{"compound": "ZrGeSiN4", "space_group": "Imma, no. 74", "method": "GLLB-SC", "remark": "doubtful", "direction-averaged hole mass mh (harmonic mean) [m_e]": 0.787}